With r2SCAN meta-GGA, we obtain for tetragonal MnRuO₄ in I4₁md, No. 109 a largest atomic moment of 2.49 μB and a magnetisation of 0.00 T. With HSE06 hybrid DFT, we obtain for monoclinic Li₂MnCrO₄ in C2/c, No. 15 a magnetic moment of 0.00 μB/atom. With r2SCAN meta-GGA, we obtain for orthorhombic La₂Au₃Al₅ in Ibam, No. 72 a formation energy of -0.78 eV/atom. Calculations on tetragonal Ba₄Nb₅O₁₁ in P4/mmm, No. 123 with r2SCAN meta-GGA yield a density of 6.52 g/cm³, an energy above competing phases of 48 meV/atom, a cohesive energy of 6.39 eV/atom and a states at Fermi level of 0.14 per eV per atom. With r2SCAN+U, we obtain for TlCrF3 in I4/mcm a largest atomic moment of 3.09 μB, a magnetisation of 0.00 T and a lead of parallel spins over the best other order of -4 meV per magnetic atom. Calculations on monoclinic Ti₂N₂BrF in P2₁/m, No. 11 with r2SCAN+rVV10 yield a shear modulus of 31 GPa and a Young's modulus of 77 GPa. Calculations on Li2Mn3CuAs3 in Pmmn (element: Mn) with PBEsol+U+V (U and V by linear response) yield a largest moment of an atom by PBEsol+U+V of 4.30 μB. With HSE06 hybrid DFT, we obtain for monoclinic Th(AsO₄)Cl in C2/c, No. 15 a calculated least direct gap of 6.56 eV.